When the etch step (*Si)2(*SiF)SiF + H2O(g) + H2O(g) → (*Si)2(*SiF)Si(OH) + HF(g) + H2O(g) (H2O replacing F, with a second H2O as the proton's relay) on F-terminated Si(100)-(2×1) (one F per dimer atom) (supercell cross-section 1.18 nm²) is calculated with r2SCAN+rVV10, the length of the new Si-O bond in the product is 1.65 Å. We ran r2SCAN+rVV10 on the reaction O-H* + SiMe3(NMe2) → O-SiMe3* + HNMe2 (SiMe3(NMe2) = (dimethylamino)trimethylsilane) on dried a-SiO2 with strained, exposed Si sites and 1.4 free OH/nm² (simulation cell cross-section 1.45 nm²) (remark: one patch of a glass that a learned potential made; the slab has a lower form) and found that its length of the new Si-O bond in the product is 1.65 Å.